Simulation summary

LaPt4Al3 in R-3m, +2.25% biaxial strain in the (11-20) plane, other dimensions held by HSE06 => lowest optical phonon at the zone centre (negative if imaginary) 59.90 cm⁻¹
ordered SiSe1.5S0.5 in C2 by PBEsol => longitudinal speed of sound in a polycrystal 3.504 km/s, transverse speed of sound in a polycrystal 2.097 km/s, elastic Debye temperature 237.8 K
ScNb2Al4 in I4/mmm by SevenNet-0 (machine-learned potential) => elastic constant C44 21.40 GPa, Poisson's ratio (Hill average) 0.390, longitudinal speed of sound in a polycrystal 5.764 km/s, transverse speed of sound in a polycrystal 2.452 km/s, elastic Debye temperature 314.4 K
TiPt2S2Se4 in P3m1, at 2 GPa by LDA => volume 18 Å³ per atom
YNbO4 in C2/m by HSE06 (remark: doubtful) => hole mass (harmonic mean over directions) 8.173 m_e
ordered Sc0.4In0.4Al0.2N in R-3m, at 4.5 GPa by r²SCAN => lowest optical phonon at the zone centre (negative if imaginary) 100.5 cm⁻¹, mean lattice thermal conductivity at 300 K 10.23 W/(m K), lattice thermal conductivity across the c axis at 300 K 11.54 W/(m K), lattice thermal conductivity along the c axis at 300 K 7.612 W/(m K), mean lattice thermal conductivity at 300 K with a single isotope of each element 10.24 W/(m K)
Pb3In2O5Se in P4/mmm by SevenNet-0 (machine-learned potential) => lowest optical phonon at the zone centre (negative if imaginary) -155.6 cm⁻¹
HgZn2Se3 in C2 by PBEsol (remark: doubtful) => mean electronic relative permittivity 11.37, mean lattice thermal conductivity at 300 K 1.573 W/(m K), mean lattice thermal conductivity at 300 K with a single isotope of each element 1.583 W/(m K), long-wavelength refractive index (mean over directions) 3.372